First-principles data

Compound, Case, Theory, In-N Wiberg bond order (bond to the leaving group), Intrinsic atomic orbital partial charge on the central indium atom [e], Charge of the departing N atom in the intrinsic atomic orbital basis [e], new-bond In–F Wiberg index
InN cluster model InCl2(H2O)-NHIn(OH)2(H2O) in the intermediate state of its In–N bond-breaking reaction with HF in water, "3 further explicit waters, etchant at 1 mol/L, a path on which the metal first binds the new group; at this point: with the bond whole and a new group other than water on the metal", ωB97M-V/SMD//B3LYP-D4, 0.41, 1.32, -1.00, 0.34